Crystal, Symmetry, Theory, Result
L12 CrNi3, -, r2SCAN, Cr–Ni nearest-neighbor distance 2.49 Å
Ta5Nb4Rh2, C2/m, r2SCAN, Ta–Rh nearest-neighbor distance 2.78 Å; distance between nearest tantalum atoms 2.80 Å; distance between nearest niobium atoms 2.81 Å; Nb–Rh nearest-neighbor distance 2.81 Å
La2AgScTe5, Cmc21, r2SCAN+rVV10, Ag–Te nearest-neighbor distance 2.69 Å; Sc–Te nearest-neighbor distance 2.84 Å; La–Te nearest-neighbor distance 3.22 Å
C24H46Cl2P2Pt, P-1, r2SCAN+rVV10, C–H nearest-neighbor distance 1.09 Å; C–P nearest-neighbor distance 1.83 Å; Pt–P nearest-neighbor distance 2.31 Å; Pt–Cl nearest-neighbor distance 2.32 Å